1. Y6NiBr10 (P-1): DFT-HSE06 calculated band gap 1.03 eV
2. Ba2CaPbTi4O12 (Fmm2): OFR2 calculated band gap 2.51 eV
3. Ta2NiAl3 (R-3m): DFT-HSE06 calculated band gap 0.00 eV
4. BaIn3Bi, (100) thin film, ca. 7 Å thick, outermost indium exchanged for aluminum: DFT-HSE06 calculated band gap 0.00 eV
5. Ti3TaMn2, (101) thin film, approximately 11 Å thick, indexed in the ordered unit cell, with Cu on the outermost Mn sites: DFT-HSE06 calculated band gap 0.00 eV
6. V11Pt (Immm): DFT-HSE06 calculated band gap 0.00 eV
7. VNbCSn (P-6m2), (11-20)-oriented surface, thickness t = 7.9 Å: r2SCAN+D3(BJ)-ATM calculated band gap 0.00 eV
8. AgCu6 (Immm): HISS calculated band gap 0.00 eV
9. Sr4IrPd (C2/c), (0 0 1)-oriented surface, thickness t = 6.4 Å: DFT-HSE06 calculated band gap 0.00 eV
10. Y5NiAu4 (P4/mmm), (1 0 1)-oriented surface, thickness t = 13.8 Å: HISS calculated band gap 0.00 eV
11. ScHfRuCo (F-43m), (110) surface, 4.4 Å film: HISS+SOC calculated band gap 0.00 eV
12. potassium hexachlorotechnetate, (111) thin film, ca. 11 Å thick, outermost potassium exchanged for silver: DFT-PBEsol calculated band gap 0.00 eV
13. S (P3221): GW (G₀W₀@HSE06) calculated band gap 3.80 eV; vs experiment: S (Fddd): band gap 2.5 eV
14. BaPd2Au (R-3m), (10-10)-oriented surface, thickness t = 8.0 Å: DFT (LDA) calculated band gap 0.00 eV
15. LaPtPdAl2 (P4/nmm): HSE12s calculated band gap 0.00 eV
16. MgPd5Al4 (P4/mmm), (1 0 1)-oriented surface, thickness t = 8.9 Å: DFT-PBEsol calculated band gap 0.00 eV
17. YCu2Ga2 (Fmmm): MS0 calculated band gap 0.00 eV
18. ordered Hg0.2Zn0.8Te (Imm2): HSE03 calculated band gap 1.37 eV
19. ordered LiBr0.5I0.5 (Cm), (0 1 0)-oriented surface, thickness t = 10.8 Å: DFT-r2SCAN calculated band gap 5.14 eV
20. Mo3GeSi5 (Imm2), (0 1 0)-oriented surface, thickness t = 19.3 Å: DFT-HSE06 calculated band gap 0.00 eV
21. Sn3Si2 (Imm2): DFT (LDA) calculated band gap 0.00 eV
22. SrRuRhP2 (I-4m2), (1 0 0)-oriented surface, thickness t = 5.9 Å: DFT-r2SCAN calculated band gap 0.00 eV
23. Sc6TeO12 (R-3), (11-20)-oriented surface, thickness t = 9.2 Å: DFT-HSE06 calculated band gap 4.66 eV
24. SrCaRhGa (R3m), (11-20)-oriented surface, thickness t = 8.5 Å: DFT-r2SCAN calculated band gap 0.00 eV